Crystal & Space group & experiment & Functional & Result \\
\hline
ZrSi & Fm-3m & ZrSi (phase not stated): formation enthalpy -155 kJ/mol (298 K) & PBEsol & ΔH_f -0.77 eV atom⁻¹ \\
SnGeO4 & I-4m2 & - & PET-OMAD-S (machine-learned potential) & average volume per atom 12.1 Å³/atom \\